First-principles data

BOF in P42/m / r2SCAN+rVV10 / ΔH_f: -2.75 eV per atom [experiment: B3O3F3 (phase not stated): formation enthalpy = -2454 kJ/mol (298.15 K, solution calorimetry)]
Ir3ZrB in Pm-3m / PBE / V/N: 14.5 Å3/atom
KCaP in P4/nmm / HSEsol / V/N: 30.6 Å3/atom
Gd2BeO4 in P21/c / r2SCAN / magnetization M: 0.00 μ_B/atom
BeMgTe2 in I-42d / HSEsol / theoretical band gap E_g: 2.71 eV
NiThO3 in Pm-3m / r2SCAN+U / mass density: 9.93 g/cm³ / energy relative to the most stable decomposition products: 435 meV atom⁻¹
Hg3Cs2Te2O10 in P-1 / r2SCAN / V/N: 19.7 Å3/atom
TiMnRb2Cl6 in C2/m, transition: Néel / r2SCAN linear response / Curie-Weiss temperature from linear response: -239 K / magnon bandwidth from linear-response theory: 125 meV
Pt5NbGd2Se in P4/nmm / r2SCAN / elastic shear modulus: 68 GPa / Young's modulus E: 176 GPa
FeLi3F6 in C2/m / r2SCAN+U / V/N: 10.5 Å3/atom
RhTeCl in P2/m, non-spin-polarized / r2SCAN+rVV10 / mass density: 6.31 g/cm³ / cohesive energy (E_coh): 3.64 eV per atom / total density of states (TDOS) at E_F: 0.811 per eV per atom
AuCu3-type Sn3Gd / r2SCAN / mass density: 8.19 g/cm³ / energy relative to the most stable decomposition products: 46 meV atom⁻¹ / cohesive energy (E_coh): 3.87 eV per atom / total density of states (TDOS) at E_F: 0.58 per eV per atom